With DFT (LDA), we obtain for 4H-metallic silver (at 7.5 GPa) a density of states within about 0.2 eV of the Fermi level of 0.260 states/eV per atom and a mean Fermi velocity of 13.87 10⁵ m/s.
As measured, PbSe (Fm-3m) at ambient pressure has a band gap of 0.27 eV (approximate). With DFT-HSE06, we obtain for rock-salt PbSe (Fm-3m) (at 2 GPa) a calculated band gap of 0.6 eV.